Task: estimate the r²SCAN result for Gd2Ru3Ge5 (Ibam).
Answer: elastic tensor component C11 265 GPa, elastic tensor component C12 96.6 GPa, elastic tensor component C13 82.9 GPa, elastic tensor component C22 263 GPa, elastic tensor component C23 101 GPa and elastic tensor component C33 234 GPa

Q: What does r²SCAN give for TiV₄Ru₅ (P4/mmm)?
A: The elastic tensor component C11 is 385 GPa, the elastic tensor component C12 is 171 GPa, the elastic tensor component C13 is 174 GPa, the elastic tensor component C33 is 383 GPa, the elastic tensor component C44 is 100 GPa and the elastic tensor component C66 is 99.5 GPa.

Task: estimate the r²SCAN result for CaRuF₅ (P2₁/c).
Answer: elastic tensor component C46 15.8 GPa

Task: estimate the r²SCAN+rVV10 result for Ag₃SnTe₄ (I4̄2m).
Answer: elastic tensor component C11 52.7 GPa, elastic tensor component C12 42.6 GPa, elastic tensor component C13 43.8 GPa, elastic tensor component C33 54.7 GPa, elastic tensor component C44 13.8 GPa and elastic tensor component C66 12.5 GPa

Q: What does r²SCAN+U give for CuCo₂(AsO₄)₂ (P1̄)?
A: The elastic tensor component C44 is 42.9 GPa, the elastic tensor component C55 is 35.8 GPa, the elastic tensor component C66 is 53.3 GPa, the elastic tensor component C14 is -13.6 GPa, the elastic tensor component C15 is 32.3 GPa and the elastic tensor component C16 is -2.0 GPa.

Q: What does r²SCAN give for MnCu5 (C2/m)?
A: The elastic tensor component C44 is 46.0 GPa, the elastic tensor component C55 is 50.1 GPa, the elastic tensor component C66 is 69.8 GPa, the elastic tensor component C15 is 29.8 GPa, the elastic tensor component C25 is -30.1 GPa and the elastic tensor component C35 is -1.1 GPa.

Q: What does r²SCAN give for LiAgV2O4F4 (P2/c)?
A: The elastic tensor component C44 is 38.2 GPa, the elastic tensor component C55 is 29.7 GPa, the elastic tensor component C66 is 15.8 GPa, the elastic tensor component C15 is 4.3 GPa, the elastic tensor component C25 is 0.0 GPa and the elastic tensor component C35 is 5.9 GPa.

Task: estimate the r²SCAN result for Ca2PdSi3 (Fmmm).
Answer: elastic tensor component C11 188 GPa, elastic tensor component C12 33.9 GPa, elastic tensor component C13 66.6 GPa, elastic tensor component C22 90.3 GPa, elastic tensor component C23 34.0 GPa and elastic tensor component C33 189 GPa

Task: estimate the r²SCAN result for Sc₆PSe₃S₂ (C2/m).
Answer: elastic tensor component C11 162 GPa, elastic tensor component C12 52.1 GPa, elastic tensor component C13 61.6 GPa, elastic tensor component C22 160 GPa, elastic tensor component C23 64.1 GPa and elastic tensor component C33 155 GPa

Task: estimate the r²SCAN result for BaSr₂Ga₂Ge₂ (Immm).
Answer: elastic tensor component C11 103 GPa, elastic tensor component C12 16.6 GPa, elastic tensor component C13 18.6 GPa, elastic tensor component C22 83.4 GPa, elastic tensor component C23 25.2 GPa and elastic tensor component C33 88.8 GPa

Task: estimate the r²SCAN result for Zr₃Al₄C₆ (R3̄m).
Answer: elastic tensor component C11 401 GPa, elastic tensor component C12 122 GPa, elastic tensor component C13 85.7 GPa, elastic tensor component C33 403 GPa, elastic tensor component C44 138 GPa and elastic tensor component C14 -5.5 GPa

Q: What does r²SCAN+rVV10 give for NbBr₄ (C2/m)?
A: The elastic tensor component C11 is 30.5 GPa, the elastic tensor component C12 is 8.0 GPa, the elastic tensor component C13 is 5.1 GPa, the elastic tensor component C22 is 81.5 GPa, the elastic tensor component C23 is 8.1 GPa and the elastic tensor component C33 is 31.6 GPa.

Task: estimate the r²SCAN result for Sc₂Mn₂Ga₂C (C2/m).
Answer: elastic tensor component C11 157 GPa, elastic tensor component C12 56.1 GPa, elastic tensor component C13 42.0 GPa, elastic tensor component C22 165 GPa, elastic tensor component C23 74.6 GPa and elastic tensor component C33 168 GPa

Q: What does r²SCAN+rVV10 give for SbP₅ (Cm)?
A: The elastic tensor component C46 is 5.7 GPa.

Q: What does r²SCAN+rVV10 give for Bi₂Te₃ (Pnma) (remark: elastically unstable)?
A: The elastic tensor component C44 is 15.2 GPa, the elastic tensor component C55 is 20.4 GPa and the elastic tensor component C66 is -1.2 GPa.

Q: What does r²SCAN give for Pt8Si2B (C2/m)?
A: The elastic tensor component C44 is 31.5 GPa, the elastic tensor component C55 is 77.5 GPa, the elastic tensor component C66 is 123 GPa, the elastic tensor component C15 is -21.0 GPa, the elastic tensor component C25 is -54.1 GPa and the elastic tensor component C35 is 70.5 GPa.

Task: estimate the r²SCAN+U result for BaFeCr₂O₈ (C2/m).
Answer: elastic tensor component C11 54.8 GPa, elastic tensor component C12 29.0 GPa, elastic tensor component C13 18.3 GPa, elastic tensor component C22 134 GPa, elastic tensor component C23 58.3 GPa and elastic tensor component C33 95.9 GPa

Task: estimate the r²SCAN result for Na3Cd2SbO6 (C2/m).
Answer: elastic tensor component C46 -6.8 GPa

Q: What does r²SCAN+U give for Ca₂AlMoO₆ (P2₁/c)?
A: The elastic tensor component C44 is 119 GPa, the elastic tensor component C55 is 95.4 GPa, the elastic tensor component C66 is 102 GPa, the elastic tensor component C15 is 14.5 GPa, the elastic tensor component C25 is 0.4 GPa and the elastic tensor component C35 is -3.1 GPa.

Q: What does r²SCAN give for SrAg₂O₃ (Pmmn)?
A: The elastic tensor component C11 is 188 GPa, the elastic tensor component C12 is 57.9 GPa, the elastic tensor component C13 is 27.6 GPa, the elastic tensor component C22 is 68.7 GPa, the elastic tensor component C23 is 39.6 GPa and the elastic tensor component C33 is 60.0 GPa.

Q: What does r²SCAN give for PbWO₃(SeO₃) (P1̄)?
A: The elastic tensor component C24 is -1.6 GPa, the elastic tensor component C25 is -0.1 GPa, the elastic tensor component C26 is 0.6 GPa, the elastic tensor component C34 is 1.9 GPa, the elastic tensor component C35 is -6.0 GPa and the elastic tensor component C36 is 1.0 GPa.

Q: What does r²SCAN give for Au₅Ga (P2₁/m) (remark: elastically unstable)?
A: The elastic tensor component C11 is 170 GPa, the elastic tensor component C12 is 138 GPa, the elastic tensor component C13 is 113 GPa, the elastic tensor component C22 is 132 GPa, the elastic tensor component C23 is 108 GPa and the elastic tensor component C33 is 133 GPa.

Task: estimate the r²SCAN result for Cu₂CdSiSe₂S₂ (C2).
Answer: elastic tensor component C11 108 GPa, elastic tensor component C12 62.1 GPa, elastic tensor component C13 47.2 GPa, elastic tensor component C22 101 GPa, elastic tensor component C23 64.5 GPa and elastic tensor component C33 111 GPa

Q: What does r²SCAN give for HfPd2Au4 (C2/m)?
A: The elastic tensor component C44 is 71.5 GPa, the elastic tensor component C55 is 40.2 GPa, the elastic tensor component C66 is 78.5 GPa, the elastic tensor component C15 is 0.3 GPa, the elastic tensor component C25 is -3.1 GPa and the elastic tensor component C35 is 11.0 GPa.

Task: estimate the r²SCAN result for Rb₂HPO₄·2H₂O (P2₁/c).
Answer: elastic tensor component C46 -1.5 GPa

Q: What does r²SCAN+rVV10 give for NbSeS (P6₃mc)?
A: The elastic tensor component C11 is 173 GPa, the elastic tensor component C12 is 54.7 GPa, the elastic tensor component C13 is 9.3 GPa, the elastic tensor component C33 is 44.2 GPa and the elastic tensor component C44 is 13.3 GPa.

Q: What does r²SCAN give for NaCuO₂ (C2/m)?
A: The elastic tensor component C11 is 77.5 GPa, the elastic tensor component C12 is 30.8 GPa, the elastic tensor component C13 is 42.5 GPa, the elastic tensor component C22 is 330 GPa, the elastic tensor component C23 is 61.6 GPa and the elastic tensor component C33 is 159 GPa.

Task: estimate the r²SCAN result for Ca₄Mg₃ (R3̄).
Answer: elastic tensor component C11 49.0 GPa, elastic tensor component C12 15.1 GPa, elastic tensor component C13 9.2 GPa, elastic tensor component C33 54.0 GPa, elastic tensor component C44 10.3 GPa and elastic tensor component C14 -5.3 GPa

Task: estimate the r²SCAN result for dolerophanite (Cu₂O(SO₄)) (remark: elastically unstable).
Answer: elastic tensor component C44 23.0 GPa, elastic tensor component C55 44.9 GPa, elastic tensor component C66 20.8 GPa, elastic tensor component C15 27.9 GPa, elastic tensor component C25 28.6 GPa and elastic tensor component C35 54.8 GPa

Q: What does r²SCAN give for Nb3Zn3C (Fd-3m)?
A: The elastic tensor component C11 is 311 GPa, the elastic tensor component C12 is 106 GPa and the elastic tensor component C44 is 125 GPa.

Task: estimate the r²SCAN result for GdBiO4 (C2/c).
Answer: elastic tensor component C44 52.3 GPa, elastic tensor component C55 79.0 GPa, elastic tensor component C66 49.8 GPa, elastic tensor component C15 7.7 GPa, elastic tensor component C25 -4.0 GPa and elastic tensor component C35 -27.8 GPa

Q: What does r²SCAN give for Fe₅RhAl₆ (Cmmm)?
A: The elastic tensor component C44 is 97.5 GPa, the elastic tensor component C55 is 97.4 GPa and the elastic tensor component C66 is 119 GPa.